DFT results

Q: What does DFT-r2SCAN give for AlRhO3 (P63/mmc)?
A: The average net Bader charge per Al atom is 2.58 e, the average net Bader charge per Rh atom is 1.38 e and the average net Bader charge per O atom is -1.32 e.

Task: estimate the DFT-r2SCAN result for Mg4Ag3Zn (R-3m).
Answer: average net Bader charge per Mg atom 1.55 e, average net Bader charge per Ag atom -1.62 e and average net Bader charge per Zn atom -1.34 e

Task: estimate the DFT-r2SCAN result for Sc2Ta4Al3C3 (C2/c).
Answer: average net Bader charge per Sc atom 1.60 e, average net Bader charge per Ta atom 1.06 e, average net Bader charge per Al atom -0.47 e and average net Bader charge per C atom -2.01 e

Q: What does DFT-r2SCAN give for La6SnBi (P4/mmm)?
A: The average net Bader charge per La atom is 0.59 e, the average net Bader charge per Sn atom is -1.87 e and the average net Bader charge per Bi atom is -1.69 e.

Task: estimate the r²SCAN+U result for CrV(PO4)2F2 (P-1).
Answer: average net Bader charge per Cr atom 2.05 e, average net Bader charge per V atom 2.52 e, average net Bader charge per P atom 3.90 e, average net Bader charge per O atom -1.38 e and average net Bader charge per F atom -0.66 e

Task: estimate the DFT-r2SCAN result for ScInF6 (R-3).
Answer: average net Bader charge per Sc atom 2.28 e, average net Bader charge per In atom 2.26 e and average net Bader charge per F atom -0.76 e

Task: estimate the DFT-r2SCAN result for BaGa2O3S (Imm2).
Answer: average net Bader charge per Ba atom 1.62 e, average net Bader charge per Ga atom 1.78 e, average net Bader charge per O atom -1.35 e and average net Bader charge per S atom -1.13 e

Q: What does r²SCAN+rVV10 give for C3H3N7O3 (P-1)?
A: The average net Bader charge per C atom is 1.05 e, the average net Bader charge per H atom is 0.25 e, the average net Bader charge per O atom is -0.51 e and the average net Bader charge per N atom is -0.34 e.

Task: estimate the DFT-r2SCAN result for Y2Mg2Cu15 (R-3m).
Answer: average net Bader charge per Y atom 1.73 e, average net Bader charge per Mg atom 1.51 e and average net Bader charge per Cu atom -0.43 e

Q: What does DFT-r2SCAN give for Hf3Zr3FeGa2 (P-62m)?
A: The average net Bader charge per Hf atom is 0.81 e, the average net Bader charge per Zr atom is 1.03 e, the average net Bader charge per Fe atom is -2.17 e and the average net Bader charge per Ga atom is -1.68 e.

Task: estimate the r²SCAN+rVV10 result for Tl3U2NpS6 (C2/m).
Answer: average net Bader charge per Tl atom 0.59 e, average net Bader charge per U atom 1.92 e, average net Bader charge per Np atom 1.82 e and average net Bader charge per S atom -1.24 e

Task: estimate the DFT-r2SCAN result for Co2S3 (R-3).
Answer: average net Bader charge per Co atom 0.80 e and average net Bader charge per S atom -0.54 e

Q: What does DFT-r2SCAN give for LaCdNpO6 (P-31c)?
A: The average net Bader charge per La atom is 2.28 e, the average net Bader charge per Cd atom is 1.36 e, the average net Bader charge per Np atom is 2.92 e and the average net Bader charge per O atom is -1.09 e.

Task: estimate the DFT-r2SCAN result for BaYGa2 (P4/mmm).
Answer: average net Bader charge per Ba atom 1.10 e, average net Bader charge per Y atom 1.51 e and average net Bader charge per Ga atom -1.30 e

Q: What does r²SCAN+rVV10 give for Mn2CrTe4 (Imma)?
A: The average net Bader charge per Mn atom is 0.96 e, the average net Bader charge per Cr atom is 0.98 e and the average net Bader charge per Te atom is -0.73 e.

Task: estimate the r²SCAN+rVV10 result for C12H22N2O3S (Pc).
Answer: average net Bader charge per C atom 0.06 e, average net Bader charge per H atom 0.12 e, average net Bader charge per O atom -1.42 e, average net Bader charge per N atom -1.21 e and average net Bader charge per S atom 3.37 e

Task: estimate the DFT-r2SCAN result for W8Mo2Fe (C2/m).
Answer: average net Bader charge per W atom -0.03 e, average net Bader charge per Mo atom 0.12 e and average net Bader charge per Fe atom -0.01 e

Q: What does DFT-r2SCAN give for Ca2Pt12Ge7 (P-3)?
A: The average net Bader charge per Ca atom is 1.45 e, the average net Bader charge per Pt atom is -0.59 e and the average net Bader charge per Ge atom is 0.60 e.

Q: What does DFT-r2SCAN give for Li2Pd3P (R-3m)?
A: The average net Bader charge per Li atom is 0.88 e, the average net Bader charge per Pd atom is -0.48 e and the average net Bader charge per P atom is -0.31 e.

Q: What does DFT-r2SCAN give for FrGa(SO4)2 (P-3)?
A: The average net Bader charge per Fr atom is 0.95 e, the average net Bader charge per Ga atom is 2.16 e, the average net Bader charge per S atom is 4.11 e and the average net Bader charge per O atom is -1.42 e.

Q: What does DFT-r2SCAN give for ZrV6P4 (P-6m2)?
A: The average net Bader charge per Zr atom is 1.54 e, the average net Bader charge per V atom is 0.88 e and the average net Bader charge per P atom is -1.70 e.

Task: estimate the r²SCAN+rVV10 result for Tl3Pm2YSe6 (C2/m).
Answer: average net Bader charge per Tl atom 0.57 e, average net Bader charge per Pm atom 1.86 e, average net Bader charge per Y atom 1.95 e and average net Bader charge per Se atom -1.23 e

Q: What does r²SCAN+rVV10 give for Ca5YSe6 (C2/m)?
A: The average net Bader charge per Ca atom is 1.46 e, the average net Bader charge per Y atom is 1.87 e and the average net Bader charge per Se atom is -1.53 e.

Q: What does DFT-r2SCAN give for Sr2OsO5 (Pnma)?
A: The average net Bader charge per Sr atom is 1.64 e, the average net Bader charge per Os atom is 2.52 e and the average net Bader charge per O atom is -1.16 e.

Q: What does r²SCAN+U+rVV10 give for Na2Mn2(C2O4)(SO3)2·2H2O (C2/c)?
A: The average net Bader charge per Na atom is 0.90 e, the average net Bader charge per Mn atom is 1.60 e, the average net Bader charge per H atom is 0.62 e, the average net Bader charge per C atom is 1.74 e, the average net Bader charge per S atom is 2.60 e and the average net Bader charge per O atom is -1.35 e.

Q: What does DFT-r2SCAN give for Sc6Sn5 (Ibam)?
A: The average net Bader charge per Sc atom is 1.44 e and the average net Bader charge per Sn atom is -1.73 e.

Q: What does DFT-r2SCAN give for Ti3Pt4Bi2Sb2 (I-42m)?
A: The average net Bader charge per Ti atom is 1.54 e, the average net Bader charge per Pt atom is -1.42 e, the average net Bader charge per Bi atom is 0.15 e and the average net Bader charge per Sb atom is 0.39 e.

Q: What does DFT-r2SCAN give for Sc5Ru4Cu (P4/mmm)?
A: The average net Bader charge per Sc atom is 1.48 e, the average net Bader charge per Ru atom is -1.56 e and the average net Bader charge per Cu atom is -1.16 e.

Task: estimate the r²SCAN+rVV10 result for MgIn2S4 (P-1).
Answer: average net Bader charge per Mg atom 1.69 e, average net Bader charge per In atom 1.37 e and average net Bader charge per S atom -1.11 e

Q: What does DFT-r2SCAN give for Ba4Nb2O9 (P-3m1)?
A: The average net Bader charge per Ba atom is 1.59 e, the average net Bader charge per Nb atom is 2.79 e and the average net Bader charge per O atom is -1.32 e.

Q: What does r²SCAN+U+rVV10 give for Ag2MnBr6 (Pnnm)?
A: The average net Bader charge per Ag atom is 0.66 e, the average net Bader charge per Mn atom is 1.38 e and the average net Bader charge per Br atom is -0.45 e.

Task: estimate the r²SCAN+U result for KNa2PuCl6 (R3).
Answer: average net Bader charge per K atom 0.87 e, average net Bader charge per Na atom 0.89 e, average net Bader charge per Pu atom 2.07 e and average net Bader charge per Cl atom -0.79 e